| Formula | Symmetry | Case | Theory | Remark | Result |
|---|---|---|---|---|---|
| ordered Ga₀.₅Al₀.₅P | R3m | +3% biaxial strain in the (0001) plane | MACE-MPA-0 (machine-learned potential) | - | energy relative to the unstrained cell 20.89 meV/atom; mean in-plane stress, positive in tension 5.151 GPa |
| ordered In₀.₇₅Ga₀.₂₅Te | P3m1 | +2% biaxial strain in the (0001) plane | DFT-LDA | - | energy relative to the unstrained cell 5.306 meV/atom; mean in-plane stress, positive in tension 1.256 GPa |
| cubic zinc(II) sulfide | - | +1% uniaxial strain along [110], other dimensions held | DFT (PBE) | - | energy relative to the unstrained cell 0.619 meV/atom; uniaxial stress, positive in tension 1.194 GPa |
| ordered W₀.₃₇₅Mo₀.₆₂₅ | C2 | -2.4% biaxial strain in the (001) plane | EAM (force field) | - | energy relative to the unstrained cell 29.25 meV/atom; mean in-plane stress, positive in tension -12.64 GPa |
| GaAlN2 | P3m1 | -0.5% biaxial strain in the (0001) plane | DFT (PBE) | doubtful: it includes the strain energy of another functional's geometry | energy relative to the unstrained cell 3.647 meV/atom |
| Sr₂CaF₆ | Immm | +3.6% biaxial strain in the (001) plane | PET-MAD-S 1.6 (machine-learned potential) | - | energy relative to the unstrained cell 14.51 meV/atom; mean in-plane stress, positive in tension 4.065 GPa |
| Fe₄Pt₃Pd | Cmmm | -0.5% biaxial strain in the (010) plane | PET-OMat-S (machine-learned potential) | - | energy relative to the unstrained cell 0.860 meV/atom; mean in-plane stress, positive in tension -1.981 GPa |
| InGaAl₂N₄ | I4̄2m | +4.5% shear strain between [100] and [001] | PBE+D3(BJ) | - | energy relative to the unstrained cell 10.01 meV/atom; shear stress 6.064 GPa |
| layered perovskite KLaTiO₄ | - | +1% biaxial strain in the (001) plane | CHGNet 0.3.0 (machine-learned potential) | - | energy relative to the unstrained cell 1.317 meV/atom; mean in-plane stress, positive in tension 1.283 GPa |
| PbCd₆HgSe₈ | Pm | +1% biaxial strain in the (001) plane | DFT-LDA | - | energy relative to the unstrained cell 1.148 meV/atom; mean in-plane stress, positive in tension 0.641 GPa |
| HfZr₂TiO₈ | P2/m | +1% biaxial strain in the (001) plane | r2SCAN meta-GGA | - | energy relative to the unstrained cell 2.340 meV/atom; mean in-plane stress, positive in tension 3.079 GPa |
| CdI2-type tin(IV) selenide | - | -2.25% uniaxial strain along [0001], other dimensions held | PBE+D3(BJ) | - | energy relative to the unstrained cell 1.459 meV/atom; uniaxial stress, positive in tension -0.810 GPa |
| CdZnSnO₄ | Pmma | +3% uniaxial strain along [001], other dimensions held | DFT (PBEsol) | doubtful | energy relative to the unstrained cell 6.356 meV/atom |
| MoSeTe | - | sheet, +1.2% biaxial strain in its plane | Stillinger-Weber (force field) | - | energy relative to the unstrained cell 3.499 meV/atom; mean in-plane stress, positive in tension 1.332 N/m |
| L11 NiCu | R-3m | -1.5% uniaxial strain along [0001] | MEAM (force field) | - | energy relative to the unstrained cell 2.149 meV/atom; uniaxial stress, positive in tension -4.048 GPa |
| zinc-blende SiGe | F-43m | +0.75% biaxial strain in the (001) plane | DFT (PBEsol) | - | energy relative to the unstrained cell 1.050 meV/atom; mean in-plane stress, positive in tension 1.108 GPa |
| HgZn2Sn3P6 | P-4m2 | +1% biaxial strain in the (110) plane | PET-MAD-S 1.6 (machine-learned potential) | - | energy relative to the unstrained cell 1.242 meV/atom; mean in-plane stress, positive in tension 0.873 GPa |
| ordered Hf₀.₅Ti₀.₅O₂ | Pmmm | +4.5% shear strain between [001] and [100] | r2SCAN meta-GGA | - | energy relative to the unstrained cell 7.950 meV/atom; shear stress 4.931 GPa |
| Sr₂AsH | P4/mmm | -2% biaxial strain in the (001) plane | PET-OMAD-S (machine-learned potential) | - | energy relative to the unstrained cell 6.854 meV/atom; mean in-plane stress, positive in tension -2.212 GPa |
| Ga₂AsCl | Pmn2₁ | -1% biaxial strain in the (001) plane | PET-MAD-S 1.6 (machine-learned potential) | - | energy relative to the unstrained cell 0.814 meV/atom; mean in-plane stress, positive in tension -0.489 GPa |
| TlGaPAs | Pmm2 | -0.75% biaxial strain in the (001) plane | MACE-MPA-0 (machine-learned potential) | - | energy relative to the unstrained cell 0.535 meV/atom; mean in-plane stress, positive in tension -0.453 GPa |
| MgZnSiO₄ | Imma | +1.6% biaxial strain in the (001) plane | MACE-MPA-0 (machine-learned potential) | - | energy relative to the unstrained cell 2.962 meV/atom; mean in-plane stress, positive in tension 2.846 GPa |
| TlO₄Cl | F4̄3m | +1.5% biaxial strain in the (110) plane | DFT-LDA | - | energy relative to the unstrained cell 1.026 meV/atom; mean in-plane stress, positive in tension 0.633 GPa |
| barium silicide | P6/mmm | +1% uniaxial strain along [1-100], other dimensions held | MACE-MPA-0 (machine-learned potential) | - | energy relative to the unstrained cell 0.535 meV/atom; uniaxial stress, positive in tension 0.656 GPa |
| Ba₂SnTiO₆ | P4/mmm | +3% uniaxial strain along [100] | PET-OMat-S (machine-learned potential) | - | energy relative to the unstrained cell 7.480 meV/atom; uniaxial stress, positive in tension 5.543 GPa |
| Ba₂RuNbO₆ | P4/mmm | +2% biaxial strain in the (001) plane | SevenNet-l3i5 (machine-learned potential) | - | energy relative to the unstrained cell 10.61 meV/atom; mean in-plane stress, positive in tension 5.980 GPa |
| ordered Zn₀.₅Hg₀.₅I₂ | P4̄m2 | -0.8% uniaxial strain along [100] | r2SCAN+rVV10 | - | energy relative to the unstrained cell 0.259 meV/atom; uniaxial stress, positive in tension -0.276 GPa |
| anti-Ruddlesden-Popper Ca4Sb2O | I4/mmm | +0.8% biaxial strain in the (001) plane | CHGNet 0.3.0 (machine-learned potential) | - | energy relative to the unstrained cell 0.388 meV/atom; mean in-plane stress, positive in tension 0.314 GPa |
| MgH₄ZnO₄ | P2/m | +1.2% biaxial strain in the (100) plane | PBE+D3(BJ) | - | energy relative to the unstrained cell 1.139 meV/atom; mean in-plane stress, positive in tension 2.346 GPa |
| rhombohedral graphite (carbon) | - | +0.75% biaxial strain in the (0001) plane | GFN1-xTB (tight binding) | - | energy relative to the unstrained cell 4.411 meV/atom; mean in-plane stress, positive in tension 10.83 GPa |
| Sn₂GeTe₃ | P3̄m1 | +1.8% shear strain between [1-100] and [11-20] | CHGNet 0.3.0 (machine-learned potential) | - | energy relative to the unstrained cell 0.093 meV/atom; shear stress 0.056 GPa |
| BaSrZrSnO₆ | F4̄3m | -1% biaxial strain in the (001) plane | DFT-LDA | - | energy relative to the unstrained cell 3.433 meV/atom; mean in-plane stress, positive in tension -3.939 GPa |